rev-vdW-DF2 gives Ti4ZrSe10 [P-3m1] (+1.5% shear strain between [1-100] and [11-20]) a mean density of states in a window of roughly ±0.4 eV centred on EF of 0.380 states/eV per atom, an energy relative to the unstrained structure of 0.716 meV atom⁻¹ and a tangential stress of 0.681 GPa. vdW-DF gives InGa4AlN6 [Pmm2] a conduction-band effective mass of 0.19 m0. r²SCAN+D3(BJ) gives In3GaSe4 [R3m] (-1% biaxial strain in the (0001) plane) a calculated min. direct gap of 0.980 eV. DFT (PBEsol) gives GaNiTi4N2 [P-6m2] (-1.5% uniaxial deformation along [1-100], cell otherwise fixed) a calculated electronic band gap of 0.00 eV. DFT (r2SCAN) gives SnPb3Se4 [Cmmm] a lattice parameter a of 8.689 Å, a b of 12.28 Å, a c-axis length of 4.342 Å, a crystallographic density Dx of 7.568 g/cc and a ⟨dNN⟩ of 3.055 Å. GAM gives Mo2C [P-31m] an enthalpy of formation of 0.16 eV atom⁻¹. In experiments on Mo2C (phase not stated), the formation enthalpy is -10.9 kcal/mol (298 K). DFT (PBEsol) predicts that PbTa2O6 [P4/mmm] has a Hill shear modulus of 92.89 GPa, a Young's modulus E in the Hill approximation of 243.7 GPa, a C11 of 438.7 GPa, a C12 of 77.29 GPa and a C13 of 126.5 GPa. hybrid DFT (HSE06) gives inverse perovskite InSc3N (+2.4% equibiaxial strain in (111)) a mean density of states in a window of roughly ±0.2 eV centred on EF of 0.413 states/eV per atom. DFT (r2SCAN) predicts that Pd4Pt3Fe4Mn [Pmmm] (fixed MnFe4Pt3Ni4 cell) has a bulk modulus K of 321 GPa. MACE-MPA-0 (machine-learned potential) predicts that Al5Co4Ti [P4/mmm] (remark: without LO-TO splitting) has a highest-frequency Γ mode without LO–TO splitting of 377 1/cm. HSE03 gives Ag2CaS2 [P-3m1] (5 GPa) a calculated electronic band gap of 1.77 eV. DFT (PBEsol) gives Fe3GaC2 [P63/mmc] a total magnetic moment per atom of 0.35 Bohr magnetons per atom. PET-OMAD-S (machine-learned potential) gives K4CuAgSbBi [Cm] (uniaxial strain ε = +1% along [001]) an energy relative to the unstrained structure of 0.180 meV atom⁻¹ and a uniaxial stress σ (positive in tension) of 0.176 GPa. DFT (r2SCAN) gives FeCu2 [Fmmm] (remark: not the ground state) a mean density of states in a window of roughly ±0.4 eV centred on EF of 0.774 states/eV per atom and a maximum site-projected spin moment of 2.727 μ_B. rVV10 gives AuBF5 [P4/n] (remark: without LO-TO splitting) a highest-frequency Γ mode without LO–TO splitting of 980 1/cm. PBEsol+SOC gives InFe2Si [P4/mmm] (ferromagnetic (110) sheets with alternating magnetization) a maximum site-projected spin moment of 0.001 μ_B and an E − EFM (reference started ferromagnetic) of 16.46 meV per Fe atom. DFT (r2SCAN) predicts that K2ZrTaO6 [Fm-3m] (+0.75% biaxial strain in the (001) plane) has a mean density of states in a window of roughly ±0.2 eV centred on EF of 0.527 states/eV per atom, an energy relative to the unstrained structure of 1.955 meV atom⁻¹ and an average in-plane normal stress (+ tensile, − compressive) of 2.956 GPa. PET-OMat-S (machine-learned potential) gives Hg2BeTe3 [P-3m1] (remark: without LO-TO splitting) a highest-frequency Γ mode without LO–TO splitting of 231 1/cm. PET-OMat-S (machine-learned potential) predicts that Be3Zn4S6Se [R3m] has a bulk modulus K of 75 GPa. PET-MAD-S 1.6 (machine-learned potential) gives RbLiPb2S3 [Cm] (remark: doubtful: it relaxed to a cell whose proportions differ from the given one's by over 8%) a lowest zone-center optical phonon frequency (negative if imaginary) of 39.16 1/cm. hybrid DFT (HSE06) gives NbCuO3 [P21/c] (-0.8% equibiaxial strain in (100)) an E_onset (α = 10 μm⁻¹) of 2.337 eV, a spectral reflectance at 589 nm of 28.50 %, a 589 nm refractive index of 3.289, an imaginary refractive index (589 nm) of 0.062, a 193 nm refractive index of 2.590 and an imaginary refractive index (193 nm) of 1.121. DFT (PBEsol) predicts that Ge6Se5Te [C2/m] (uniaxial strain ε = -1% along [010]) has a V/N of 22.1 Å³/atom. hybrid DFT (HSE06) predicts that In2CdCu2Se5 [Cm] has a calculated electronic band gap of 0.63 eV. DD-r²SCANH predicts that Na5H4F [R-3m] (+0.5% equibiaxial strain in (0001)) has a calculated min. direct gap of 7.108 eV. HSE06@PBE gives CaSO4 [I41/a] (fixed CaSeO4 cell) a calculated electronic band gap of 7.53 eV. DFT (PBEsol) predicts that CrAs [I41md] (on the lattice of VAs) has a total magnetic moment per atom of 0.48 Bohr magnetons per atom. In the lab, CrAs (zincblende, F-43m) shows a saturation moment per atom of 1.5 μB (film, 300 K, epitaxial on GaAs(001), field in plane, SQUID magnetometry). hybrid DFT (HSE06) gives VSTe [P2/m] (remark: doubtful: it includes the strain energy of another functional's geometry) an enthalpy of formation of -0.76 eV atom⁻¹. CAM-B3LYP predicts that PbMg2O4 [C2/m] has a calculated min. direct gap of 5.963 eV and a median of the optical transition energies of 12.30 eV. hybrid DFT (HSE06) gives MgPb4S3Se2 [I4mm] (shear strain of +3% between the [100] and [001] directions) (remark: doubtful: the cells may differ in a second way, such as a distortion that only some of them made, so their differences needn't come from the stated change) a calculated min. direct gap of 1.132 eV, an energy relative to the unstrained structure of -1.069 meV atom⁻¹ and a tangential stress of 0.106 GPa. r²SCAN+D4 predicts that C8H18As2O4 [C2/m] (4 GPa) (remark: doubtful) has a directionally averaged hole effective mass (harmonic mean) of 3.312 m0. DFT (PBEsol) predicts that Sn2Pb3Se2Te3 [C2/m] has a bulk modulus K of 49 GPa. r²SCAN+D3(BJ)-ATM predicts that Sr5Cu [P4/mmm] has an enthalpy of formation of 0.06 eV atom⁻¹.